We ran DLPNO-CCSD(T)/CBS//B3LYP-D4 plus ωB97M-V/SMD solvation on the aqueous oxidation of the Si-Si bond of SiH2(OH)-SiH2PH2 (a cluster model of phosphorus-doped silicon) by HO2⁻ (3 further explicit waters, etchant at 1 mol/L, multistep oxidation) (remark: this method missed its lab check) and found that its ΔGRC relative to isolated reactants (T = 25 °C) is -14.4 kJ/mol, its G(TS1) − G(separated reactants) for Si–O formation at 25 °C is 22.5 kJ/mol, its free energy of the adduct intermediate relative to the isolated reactants at 25 °C is -2.2 kJ/mol, its Gibbs free energy change from the separate reactants to transition state 2 (Si–O bond formation, Si–Si and O–O bond rupture, H transfer) at 25 °C is 5.2 kJ/mol and its ΔG(separated reactants → product complex) at 25 °C is -552.8 kJ/mol.